{"compound": "Al₂Mg₂O₅", "space_group": "C2/m", "method": "r2SCAN", "energy of formation [eV per atom]": -3.16}
{"compound": "Sn₅Mn₈Ti₇", "space_group": "P4/m", "system": "(211)-oriented surface", "method": "r2SCAN", "surface energy [J/m²]": 1.42}
{"compound": "PdMn₃F₈", "space_group": "R-3", "method": "HSE06", "energy of formation [eV per atom]": -2.51}
{"compound": "PdTe₁₅O₃₁", "space_group": "P1", "method": "HSE06+D3", "density [g/cm³]": 6.23, "energy above competing phases [meV/atom]": 30}
{"compound": "CdMgS₂", "space_group": "Cmmm", "method": "r²SCAN+rVV10", "volume [Å³ per atom]": 24.8}
{"compound": "VNb₂O₅", "space_group": "Cmc2₁", "method": "r²SCAN+U", "computed least direct gap [eV]": 0.61}
{"compound": "Sn₃Au₂Mn", "space_group": "P-4m2", "method": "r2SCAN", "largest atomic moment [μB]": 4.37, "magnetisation [T]": 0.38, "size of the spin polarisation at Fermi level [%]": 1, "lead of parallel spins over the best other order [meV per magnetic atom]": 25}
{"compound": "LiCsCl₂", "space_group": "P4/nmm", "method": "r²SCAN0", "volume [Å³ per atom]": 28.3}
{"compound": "Al₂Os₂Fe", "space_group": "I4/mmm", "method": "r2SCAN", "density [g/cm³]": 11.98, "energy above competing phases [meV/atom]": 77, "cohesive energy [eV/atom]": 5.92, "states at Fermi level [per eV per atom]": 0.19}
{"compound": "SnAlPtRhHf₂Li₂", "space_group": "R3m", "method": "HSE06", "computed least direct gap [eV]": 1.82, "computed band gap with spin-orbit coupling [eV]": 1.70}
{"compound": "Cu₅Co₃", "space_group": "R-3m", "system": "(01-18)-oriented surface", "method": "r2SCAN", "work function [eV]": 4.82}
{"compound": "LaCa₃As₃", "space_group": "R3c", "method": "G0W0 with spin-orbit coupling", "computed band gap [eV]": 1.09}
{"compound": "VZrTbO₆", "space_group": "P-1", "system": "spin-restricted", "method": "r2SCAN", "density [g/cm³]": 6.22}
{"compound": "Ba₂TeF₂", "space_group": "I4/mmm", "method": "r²SCAN+rVV10", "volume [Å³ per atom]": 26.4}
{"compound": "BaBi", "space_group": "P-62m", "method": "r2SCAN", "density [g/cm³]": 6.27, "cohesive energy [eV/atom]": 3.26}
{"compound": "CuZnV2O6", "space_group": "P-1", "method": "r²SCAN+U", "density [g/cm³]": 4.47, "energy above competing phases [meV/atom]": 25}
{"compound": "Mg3NbO5", "space_group": "I4mm", "method": "r2SCAN", "energy of formation [eV per atom]": -2.69}
{"compound": "iron trigallide", "space_group": "P6₃/mmc", "method": "r2SCAN", "lead of the lowest order, collinear or not, over parallel spins [meV per magnetic atom]": 139}
{"compound": "Mo₂SrO₄", "space_group": "P4/mbm", "method": "r2SCAN", "volume [Å³ per atom]": 12.3}
{"compound": "Fe4Ir", "space_group": "I4/m", "system": "(120) surface", "method": "r2SCAN", "surface energy [J/m²]": 2.70}
{"compound": "Ru₃As₂", "space_group": "Pnma", "method": "a learned potential, on a structure that the potential relaxed and DFT didn't", "volume by a learned potential, on a structure that it relaxed and DFT didn't [Å³ per atom]": 14.46, "formation energy by a learned potential, on a structure that it relaxed and DFT didn't [eV per atom]": -0.068, "energy above rivals by a learned potential, on a structure that it relaxed and DFT didn't [meV per atom]": 219}
{"compound": "CoCs₂O₃", "space_group": "Cmce", "method": "r2SCAN", "energy of formation [eV per atom]": -1.47}
{"compound": "Fe₄SrSi₂P₂", "space_group": "P4/nmm", "method": "r2SCAN", "net moment [μB per atom]": 0.00}
{"compound": "Mo2SiO7", "space_group": "P4/mbm", "method": "r²SCAN+rVV10", "net moment [μB per atom]": 0.20}
{"compound": "SnSrP₂", "space_group": "P2₁2₁2₁", "method": "r²SCAN+rVV10", "net moment [μB per atom]": 0.00}
{"compound": "ferrous molybdate", "space_group": "I4₁md", "system": "transition: Néel", "method": "HSE06 fit to orders", "Curie-Weiss temperature by the fit to orders in HSE06 [K]": -546}
{"compound": "ReMoC", "space_group": "Pna2₁", "method": "r2SCAN", "volume [Å³ per atom]": 12.1}
{"compound": "HfCoS₃", "space_group": "P4/mmm", "method": "r²SCAN+rVV10", "largest atomic moment [μB]": 0.93, "magnetisation [T]": 0.00, "size of the spin polarisation at Fermi level [%]": 0.00, "lead of parallel spins over the best other order [meV per magnetic atom]": -21}
{"compound": "Ni₂FeRe", "space_group": "C2/m", "method": "r2SCAN", "density [g/cm³]": 12.34, "energy above competing phases [meV/atom]": 80, "cohesive energy [eV/atom]": 5.42, "states at Fermi level [per eV per atom]": 0.62}
{"compound": "In₃AgCu₂", "space_group": "Cm", "method": "r2SCAN", "volume [Å³ per atom]": 19.1}
{"compound": "Tc₄Ti₄Sr₇BaO₂₄", "space_group": "P4/mmm", "method": "r2SCAN", "density [g/cm³]": 5.82, "energy above competing phases [meV/atom]": 3, "cohesive energy [eV/atom]": 6.11}
{"compound": "CrMo₂V", "space_group": "P-3m1", "method": "r2SCAN", "computed band gap [eV]": 0.00}